Calculated properties

formula, space group, case, method, remark, isotropic ¹¹⁵In hyperfine coupling a [MHz], axial ¹¹⁵In hyperfine coupling b (A∥ = a + 2b) [MHz]
bixbyite In2O3, Ia-3, "Ga on In's site next to N on O's site, charge +2, spin 1/2, on the In site with 6 O at a mean 2.19 Å, about C1 symmetry, nucleus: In with 5 O at 2.16 to 2.18 Å and 1 N at 2.54 Å, 2.54 Å from the atom with the most spin", r2SCAN on HSE06 geometries, the isotropic part lacks core polarization, -76.0, -1.78